Computed values

amorphous indium-gallium oxide (1:1 In:Ga), O atom (bonded to 2 In and 2 Ga; 3.78 Å from the defect) at interstitial H (charge +1; as a hydroxyl; nearest metals Ga at 2.3 Å, Ga at 2.4 Å, Ga at 2.7 Å, Ga at 2.8 Å and In at 2.9 Å) / HSE06 on r²SCAN geometries (remark: such values missed their lab check; a learned potential made the glass) / ¹⁷O quadrupole coupling constant (C_Q) 2.51 MHz
fluorite CaF2, Br_F defect / r²SCAN with HSE06 band edges (remark: a charge may not be stable) / ZPL (e⁻ capture at q = +1) 7.24 eV / structural relaxation energy after a defect of charge +1 captures an electron 1.87 eV / average phonon energy for electron capture in charge state +1 45 meV / S (Huang–Rhys, lower bound) for e⁻ capture at q = +1 41.9 / classical barrier for electron capture by multiphonon emission at a center of charge +1 3.85 eV / free-to-bound emission linewidth at 300 K (electron capture in charge state +1) 0.81 eV
amorphous indium gallium zinc oxide with an atomic ratio of In:Ga:Zn = 2:1:3, O atom (of a hydroxyl; neighbours Zn at 1.93 Å (which has 5 O), In at 2.10 Å (6 O); H at 0.973 Å; 0.97 Å from the defect) at interstitial H (charge +1; as a hydroxyl; nearest metals Zn at 2.6 Å, Ga at 2.8 Å, In at 2.8 Å, In at 2.8 Å and Ga at 2.9 Å) / DFT (r2SCAN) (remark: not checked against measurements; a learned potential made the glass; includes a lasting rearrangement of the glass; without the cell's charged background, about 0.2 eV higher per unit of positive charge; with the core hole its sign may differ) / O 1s XPS binding energy shift (initial-state approximation) referenced to the mean of all O sites in the defect-free film -0.22 eV / initial-state O 1s core-level shift (CLS) from the same atom's binding energy in the pristine structure -0.13 eV
low-density a-InGaZnO4 model with ρ = 5.53 g·cm⁻³, O atom (bonded to 1 In and 2 Ga; to 2 In and 2 Ga without the defect; 3.72 Å from the defect) at an O vacancy with one H 2.6 Å away (charge -1; as H on metal; the missing O was bonded to 2 In and 1 Zn; the metals nearest to the vacant site are In at 1.5 Å, In at 1.9 Å, Zn at 3.3 Å, Zn at 3.4 Å and Zn at 3.5 Å) / DFT (r2SCAN) (remark: such values missed their lab check; a learned potential made the glass; the structure isn't a minimum in HSE06; metals trap two of the electrons, and in HSE06 such forms are almost never as stable as charge +1) / ¹⁷O quadrupole coupling constant (C_Q) 3.30 MHz / η_Q 0.38
amorphous indium gallium zinc oxide with an atomic ratio of In:Ga:Zn = 1:3:6, O atom (bonded to 2 Ga and 1 Zn; 3.08 Å from the defect) (the lower in shift of 2 such) at an O vacancy (charge +2; the missing O was bonded to 1 Ga and 3 Zn; nearest metals Ga at 2.0 Å, Zn at 2.1 Å, Zn at 2.7 Å, Zn at 2.8 Å and Ga at 3.4 Å) / DFT (r2SCAN) (remark: not checked against measurements; a learned potential made the glass; without the cell's charged background, about 0.2 eV higher per unit of positive charge; with the core hole its sign may differ) / O 1s XPS binding energy shift (initial-state approximation) referenced to the mean of all O sites in the defect-free film 0.15 eV / initial-state O 1s core-level shift (CLS) from the same atom's binding energy in the pristine structure -0.09 eV
amorphous In-Ga oxide (In:Ga = 1:2), Ga atom (bonded to 5 O at 1.82 to 2.00 Å), defect-free, quenched sample 5 / DFT (r2SCAN) (remark: such values missed their lab check; a learned potential made the glass) / ⁷¹Ga C_Q -7.9 MHz / η_Q 0.53
(0001) face of beta-Si3N4 carrying 6.0 NH2 and 6.0 NH groups per square nanometer, etch step (*N)TiF3 + H2O(g) → *NH + TiF3(OH)(g) (H2O breaking the last Ti-N back bond; once the site has reacted with 2 HF; Ti in place of the reacting Si atom; the site also has a dative bond to *NH; the site also has a dative bond to *NH2), computational cell spanning 1.50 nm² in the surface plane / r²SCAN+rVV10 (remark: the reference surface relaxed to a lower form) / pre-reaction highest occupied energy level of the slab with respect to vacuum -4.93 eV / energy of the lowest unoccupied state of the initial slab, referenced to vacuum -2.52 eV
amorphous In-Ga oxide (In:Ga = 1:5), O atom (bonded to 3 Ga; 3.56 Å from the defect) at interstitial H (charge -1; as H on metal; nearest metals Ga at 1.7 Å, Ga at 1.8 Å, Ga at 2.7 Å, Ga at 3.2 Å and Ga at 3.2 Å) / DFT (r2SCAN) (remark: such values missed their lab check; a learned potential made the glass; usually not the lowest form at this charge) / ¹⁷O quadrupole coupling constant (C_Q) 5.69 MHz / η_Q 0.81
Ni at the P site of monolayer black phosphorus (free-standing) / rev-vdW-DF2 / stable defect charge q (E_F = midgap) 0.00 e
amorphous indium-gallium oxide (3:1 In:Ga), Ga atom (bonded to 5 O; to 6 O without the defect; 2.17 Å from the defect) at an O vacancy holding one H (charge +1; as H on metal; the missing O was bonded to 3 In and 1 Ga; nearest metals In at 2.1 Å, Ga at 2.2 Å, In at 2.2 Å, In at 2.5 Å and In at 3.4 Å) / LAK on r²SCAN geometries (remark: such values missed their lab check; a learned potential made the glass) / ⁷¹Ga C_Q -16.6 MHz
Si(100)-(2×1), with one H on each dimer atom, etch step (*Si)2(*SiH)SiH + H(g) → (*Si)(*SiH)SiH2 + *Si• (H• breaking the Si-Si back bond; biaxially strained by +2%), 1.23 nm² cell / r²SCAN+rVV10 (remark: not checked against measurements) / E_rxn (product minus isolated reactants) -1.04 eV
hydroxylated monoclinic HfO2(-111), with 2.3 terminal OH and 2.3 bridging OH per nm², after adding 3.1 HF per nm², one impact of a neutral 25 eV Ar atom, θ = 0° from the surface normal, impact parameter b = 0.31 Å (Hf, depth 2.1 Å) and 1.68 Å (O, depth 1.6 Å), T_slab = 0 K, depth = 0 at the topmost host atom, negative above / r²SCAN molecular dynamics (remark: one trajectory, not a mean) / instantaneous slab kinetic energy (t = 125.1 fs) 4.90 eV / instantaneous slab kinetic energy (t = 287.1 fs) 5.18 eV
amorphous In2O3, O atom (bonded to 4 In at 2.09 to 2.45 Å), defect-free quenched configuration #7 / DFT (r2SCAN) (remark: such values missed their lab check; a learned potential made the glass; the sign means little, as η is near 1) / ¹⁷O quadrupole coupling constant (C_Q) -2.77 MHz / η_Q 0.94
4H-CSi, nearest-neighbor Sc_Si–C_Si pair, 4H polytype, charge 0, spin 1/2, on the hexagonal site of Si and the quasi-cubic site of Si, about Cs symmetry, nucleus: Si with 4 C at 1.84 to 1.88 Å, 1.86 Å from the atom with the most spin, mean of 2 alike / DD-PBE0 on HSE06 geometries (remark: the isotropic part lacks core polarization) / isotropic part of the ²⁹Si hyperfine tensor 26.6 MHz / A_dip(²⁹Si) (A∥ = A_iso + 2A_dip) 0.56 MHz
wurtzite OZn, Os_Zn defect, charge +3, spin 1/2, about Cs symmetry, nucleus: Zn with 4 O at 1.95 to 2.08 Å, 3.43 Å from the atom with the most spin / DD-PBE0 on HSE06 geometries / ⁶⁷Zn quadrupolar coupling constant C_Q 15.0 MHz / spin-up minus spin-down electron count in the atom's Voronoi cell 0.006 electrons
a-TiSi2O6, reaction Si-O + NH3 → Si-NH2 + H-O of one molecule with one Si-O bond, single site picked for low TS energy, d(Si–O) = 1.66 Å, attacked Si coordination 4 O, leaving O coordination 1 Si + 1 Ti, ∠Si–O–Ti = 142° / PBE0-D3(BJ) on r²SCAN+rVV10 geometries (remark: barely checked against measurements; a learned potential made the glass; other bonds change too; probably about 0.2 eV too low, to judge by coupled cluster on molecules; the search is unsure in glasses with a metal; the highest of 2 saddles; next to no barrier is left with zero-point energy) / energy barrier relative to the most stable pre-reaction complex at the bond 0.02 eV